{"formula": "La₂MgGeO₆", "sg": "No. 9", "xc": "r2SCAN meta-GGA", "crystallographic density Dx [g/cm³]": 6.61, "energy relative to competing phases [meV per atom]": 45, "cohesive energy [eV atom⁻¹]": 6.11}
{"formula": "Mn₅S₈", "sg": "No. 216", "xc": "HSE06+D3", "remark": "the magnetic order is undecided", "maximum local moment m_max [Bohr magnetons]": 4.15, "saturation magnetization [T]": 0.91, "energy gain of the FM state over the most stable alternative spin configuration [meV per magnetic atom]": 19}
{"formula": "Ba₂Ag₂PbBi₂Te₄", "sg": "No. 166", "xc": "r2SCANh", "enthalpy of formation [eV atom⁻¹]": -0.86}
{"formula": "Cs₂AuSn", "sg": "No. 120", "xc": "HSE06 hybrid DFT", "calculated bandgap [eV]": 1.31}